gallium mononitride (GaN), Fᵢ, net spin moment: 1 μB for charge 0, 0 μB for charge -1
functional: DD-r2SCAN + one-dimensional multiphonon theory with HSE06 coupling
remark: one charge is never the lowest (negative U); from an extrapolated curve; other routes probably dominate; such values missed their lab check badly, and real capture can be far faster
direct multiphonon capture cross-section at 300 K (hole capture at charge -1): 1.1e-17 cm²

InGaZnO4 [P2/m], Sn on Ga's site next to a vacancy of O, with its cations ordered, on the O site with 2 Ga + 2 Zn neighbours at a mean 1.99 Å, net spin 0 μB at charge +3 and 1 μB at charge +2, in a metastable form at charge +3
functional: HSE06 + one-dimensional multiphonon theory
remark: one charge is never the lowest (negative U); the pair isn't bound at some charges; from an extrapolated curve; near or past the s-wave limit, so it only shows fast capture; such values missed their lab check badly, and real capture can be far faster
direct multiphonon capture cross-section at 300 K (electron capture at charge +3): 4.5e-13 cm²
direct multiphonon capture cross-section at 150 K (electron capture at charge +3): 2.8e-13 cm²
direct multiphonon capture cross-section at 450 K (electron capture at charge +3): 5.9e-13 cm²
direct multiphonon capture coefficient at 300 K (electron capture at charge +3): 1.1e-05 cm³/s
activation energy of the capture cross-section near 300 K (electron capture at charge +3): 0.02 eV

4H-carborundum, Ta_Si, quasi-cubic Si site, spin moment 0 μB in charge state +1 and 1 μB in charge state 0
functional: DD-r2SCAN + one-dimensional multiphonon theory with HSE06 coupling
remark: from an extrapolated curve; other routes probably dominate; depends on where the coupling is taken; such values missed their lab check badly, and real capture can be far faster
direct multiphonon capture cross-section at 300 K (electron capture at charge +1): 3.3e-18 cm²

beta-gallia [C2/m, #12], N_O, O site, CN = 4 (Ga), d_avg = 2.01 Å, M = 1 μB (q = 0), 0 μB (q = -1), metastable at q = 0
functional: DD-r2SCAN + one-dimensional multiphonon theory with HSE06 coupling
remark: the host also self-traps holes; from an extrapolated curve; near or past the s-wave limit, so it only shows fast capture; such values missed their lab check badly, and real capture can be far faster
direct multiphonon capture cross-section at 300 K (hole capture at charge -1): 7e-17 cm²

beta-trisilicon tetranitride, Hᵢ, total magnetic moment 1 μB for q = 0 and 0 μB for q = -1, metastable configuration at q = 0
functional: DD-r2SCAN + one-dimensional multiphonon theory with HSE06 coupling
remark: one charge is never the lowest (negative U); such values missed their lab check badly, and real capture can be far faster
direct multiphonon capture cross-section at 300 K (electron capture at charge 0): 3.6e-22 cm²

baddeleyite-type hafnium dioxide, Cᵢ, net spin moment: 1 μB for charge +1, 0 μB for charge 0
functional: HSE06 + one-dimensional multiphonon theory
remark: the host also self-traps holes; from an extrapolated curve; such values missed their lab check badly, and real capture can be far faster
direct multiphonon capture cross-section at 300 K (hole capture at charge 0): 4.9e-24 cm²
direct multiphonon capture cross-section at 450 K (hole capture at charge 0): 6.2e-23 cm²
direct multiphonon capture coefficient at 300 K (hole capture at charge 0): 3.2e-17 cm³/s
activation energy of the capture cross-section near 300 K (hole capture at charge 0): 0.13 eV

quartz (silicon(IV) oxide) [P3₂21, #154], Liᵢ, net spin moment: 0 μB for charge +1, 1 μB for charge 0
functional: HSE06 + one-dimensional multiphonon theory
remark: one charge is never the lowest (negative U); from an extrapolated curve; other routes probably dominate; such values missed their lab check badly, and real capture can be far faster
direct multiphonon capture cross-section at 300 K (electron capture at charge +1): 3.2e-19 cm²
direct multiphonon capture cross-section at 150 K (electron capture at charge +1): 4.2e-24 cm²
direct multiphonon capture cross-section at 450 K (electron capture at charge +1): 3.2e-17 cm²
direct multiphonon capture coefficient at 300 K (electron capture at charge +1): 5.3e-12 cm³/s
activation energy of the capture cross-section near 300 K (electron capture at charge +1): 0.34 eV

elemental silicon (Si), (Au_Si–Sb_Si) defect complex, net spin moment: 1 μB for charge +1, 2 μB for charge 0
functional: DD-r2SCAN + one-dimensional multiphonon theory with HSE06 coupling
remark: the spin is unsure; from an extrapolated curve; such values missed their lab check badly, and real capture can be far faster
direct multiphonon capture cross-section at 300 K (hole capture at charge 0): 3.1e-15 cm²